Computed values

Calculations on Sn3Ge4Te7 in No. 12 with HSEsol (remark: doubtful: the step to a band edge, which was taken from another method's bands, may not hold here) yield a calculated band gap of 0.4 eV. With DFT (PBE), we obtain for Pb4SnSe5 in No. 139 (+0.8% uniaxial strain along [001]) a lattice constant a of 4.373 Å, a lattice constant c of 31.19 Å, a density of 7.473 g/cm³, a mean distance to the nearest neighbour of 3.082 Å, a shortest distance from Se to its first shell of neighbours of 3.058 Å and a longest distance from Se to its first shell of neighbours of 3.171 Å. With HSE06 hybrid DFT, we obtain for CsO3Cl in No. 160 (on the lattice of RbO3Cl) a calculated smallest direct gap of 6.827 eV. Calculations on Co6ZnGeC2 in No. 123 (-1.6% biaxial strain in the (001) plane) with DFT-LDA yield a strain normal to the (001) plane of 1.204 %. Calculations on Ca4NSbBr2 in No. 119 (at 3 GPa) with optB86b-vdW yield a mean electron effective mass of 0.38 m_e. Calculations on La4CuVO8 in Cmmm with PBE+U yield a formation energy of -3.1 eV/atom. With PET-MAD-S 1.6 (machine-learned potential), we obtain for SnGe2Se3 in P-3m1 (+3% biaxial strain in the (0001) plane) a volume of 25 Å³/atom. With DFT (PBE), we obtain for GeSi2N4 in No. 9 (+0.5% uniaxial strain along [010]) a longest distance from Si to its first shell of neighbours of 1.788 Å and a mean transverse strain of -0.124 %.